Computed values

β-Si$_3$N$_4$ (0001) facet functionalized with NH$_2$ at 6.0/nm² and NH at 6.0/nm², Hf atom (in H4HfN2; bonded to 2 N, and to 4 N of the surface) of the adsorbed product of the step N-H* + N-Hf(NH2)3* → (N)2Hf(NH2)2* + NH3 (earlier: HfCl4 binds at N-H and loses Cl as HCl, then NH3 replaces the grafted group's Cl with NH2, releasing HCl (three times)), coverage 0.67 per nm² | r2SCAN on r2SCAN+rVV10 geometries (remark: the product may have lower forms) | ground-state Bader charge of Hf 2.47 e | atoms-in-molecules (AIM) charge on Hf with the core vacancy present and its charge counted 2.51 e | screening electrons gained by the adsorbate with the core hole (Bader count, which overstates charge transfer) 0.61
alpha-GaN, Tc on Ga's site, net spin 1 μB at charge +1 and 0 μB at charge 0 | DD-r2SCAN (remark: such values missed their lab check) | luminescence band width at 0 K for capture of an electron by the defect with charge +1 0.42 eV | emission FWHM at 0 K for hole capture in charge state 0 0.42 eV
amorphous In-Zn-O with In:Zn = 1:5, O atom (bonded to 1 In and 3 Zn; 3.03 Å from the defect) at an O vacancy holding one H (charge -1; as H on metal; the missing O was bonded to 3 In; nearest metals In at 2.1 Å, In at 2.1 Å, In at 2.3 Å, In at 3.5 Å and Zn at 3.5 Å) | LAK on r2SCAN geometries (remark: such values missed their lab check; a learned potential made the glass; it may ionize in a larger cell; metals trap two of the electrons, and in HSE06 such forms are almost never as stable as charge +1; the sign means little, as η is near 1) | nuclear quadrupole coupling constant C_Q of ¹⁷O -1.35 MHz
α-quartz SiO$_2$ (P3$_2$21), $\mathrm{F_{O}}$–$\mathrm{B_{Si}}$, charge 0, C1 symmetry | HSE06 at r2SCAN's lattice | ⟨d(B–O)⟩ over 3 O neighbors of the defect B 1.365 Å | fluorine–silicon bond distance in the defect center 1.578 Å
the aqueous cleavage of the Si-O bond of Si(OH)2F-OSiH3 (a cluster model of SiO2) by acid hydrolysis with H3O⁺, 2 further explicit waters, etchant at 1 mol/L, associative path | r2SCAN-D4/SMD//B3LYP-D4 (remark: this method missed its lab check; probably too high, as the hydronium must stay beside the bond) | Gibbs free energy of association of the separated reactants into the reactant complex at 25 °C 17.7 kJ/mol | G$_{rel}$ of the Si–O bond-forming, H-transfer transition state TS1 (25 °C, zero at separated reactants) 77.5 kJ/mol | G(first intermediate, adduct) − G(separated reactants) at 25 °C 73.9 kJ/mol | Gibbs free energy of the second intermediate (adduct) relative to the separated reactants at 25 °C 75.2 kJ/mol | free energy at 25 °C of the third activated complex (cleavage of the Si-O bond) with the separated reactants taken as zero 76.1 kJ/mol | Gibbs free energy of the product complex relative to the separated reactants at 25 °C 46.9 kJ/mol
F on O's site in amorphous In-Ga-Zn oxide (In:Ga:Zn = 2:1:1), at an O site originally bonded to Ga at 1.83 Å, Ga at 1.84 Å, Zn at 2.03 Å, Fermi level at the conduction band minimum, against ½F2 and ½O2 | HISS (remark: a learned potential made the glass; not checked against measurements; one site in one model) | ΔE$_f$ (charge +1) -0.57 eV
a-WO$_3$ surface (4.1 OH nm⁻²) representing the native oxide of tungsten, tricarbonyl(trimethylenemethane)ruthenium adsorbed on a full inhibitor layer of (dimethylamino)trimethylsilane (bound by SiMe3(NMe2) + H* → SiC3H9* + C2H7N; 2.7 per nm²), 1.46 nm² cell | ωB97M-V//r2SCAN+rVV10 (remark: not checked against measurements; one patch of a glass that a learned potential made) | energy of molecular adsorption, with negative values meaning bound -0.51 eV
AlH$_3$I* → AlH$_2$I* + H* on Cu(111) | harmonic transition-state theory on RPBE//rev-vdW-DF2 (remark: a bond is so stretched that an adsorbate may be little more than its pieces; the path may not begin at the reactant's pose; the saddle is mainly another motion than the bond's breaking) | log10 of the rate constant of the forward reaction in s⁻¹ at 200 °C 12.2 | log10 of the rate constant of the forward reaction in s⁻¹ at 300 °C 12.3 | log10 of the rate constant of the forward reaction in s⁻¹ at 400 °C 12.3
cubic Ir (Fm-3m), in biaxial tension in (100), equal strains in the plane, free along its normal | r²SCAN (remark: past the first instability in r2SCAN) | out-of-plane strain at 14% biaxial strain -15.4 %
COH* → OH* + C* on the Si-terminated C49-TiSi$_2$(021) surface (a < c < b) | harmonic transition-state theory on RPBE//rev-vdW-DF2 | log10 of the rate constant of the forward reaction in s⁻¹ at 200 °C 8.9 | log10 of the rate constant of the forward reaction in s⁻¹ at 300 °C 9.5 | log10 of the rate constant of the forward reaction in s⁻¹ at 400 °C 9.9 | log10 of the site-normalized backward rate constant in s⁻¹ at unit coverages, 300 °C -5.1
perovskite-structured GdScO$_3$, (001) film at -1% biaxial strain, space group P21/m, pseudocubic axes a ≤ b | LDA (remark: not checked against measurements) | cell length a 3.865 Å | b lattice parameter 3.865 Å | lattice constant c 3.944 Å | V$_f$.u. 58.83 Å3 | mean bridging-anion bond angle between neighbouring octahedra 141.2 deg | maximum angular distortion of the unit cell from 90° 3.0 deg
CH$_2$N(ads) → CH$_2$(ads) + N(ads) on CoSi(100) with mixed Co/Si termination | rev-vdW-DF2 | r(C···N) of the scissile bond in the transition structure 2.21 Å | absolute value of the transition-state imaginary frequency, frozen slab 200 cm^-1 | q$_{ads}$(TS), net Bader charge -1.89 e | zero-point energy contribution to the forward activation barrier -0.09 eV
P at the coincidence boundary between Mo (001) and TiN (001), one solute atom per 0.79 nm², matched at 8:9 surface cells, rotated by 45°, TiN strained by -0.7% and -0.7% | RPBE (remark: the same calculation in r2SCAN missed its lab check; an idealized interface, with no sites tried inside the TiN) | ΔW$_{sep}$ per solute atom (Rice-Wang), solute on the TiN fracture surface, negative for embrittlement 2.33 eV
amorphous Al$_2$O$_3$ with 7.2 OH/nm², reaction [C6H6N]* + GaMe3 → Me* + [C6H6N]GaMe2 (GaMe3 = trimethylgallium) at a full inhibitor layer of aniline (bound by aniline + OH* → C6H6N* + H2O; 4.5 per nm²), 1.11 nm² cell | r2SCAN+rVV10 (remark: not checked against measurements; from a constrained structure, not a true saddle; one patch of a glass that a learned potential made; the slab has a lower form) | transition-state energy referenced to the reactants at infinite separation 2.04 eV | energy barrier with respect to the adsorbed state 2.46 eV
BCl3 adsorbed on Ru(0001) | optB88-vdW//rev-vdW-DF2 (remark: the same calculation in rev-vdW-DF2 missed its lab check) | chemisorption or physisorption energy (negative if bound) -1.54 eV | ΔE$_f$ (vs. HCl(g), BH$_3$(g), H$_2$(g)) -3.97 eV
B-Nb$_2$O$_5$, $\mathrm{Ti_{i}}$ defect, with the pure elements as reservoirs | HSE06 (remark: a lower state may be missing; a hybrid suits this metal reservoir poorly; not checked against measurements) | defect formation energy at mid-gap -8.02 eV | ground-state defect charge for E$_F$ − E$_V$ = E$_g$/2 4 e | formation energy at the VBM for charge state +4 -16.37 eV | formation energy at the VBM for charge state +3 -13.06 eV | formation energy at the VBM for charge state +2 -9.29 eV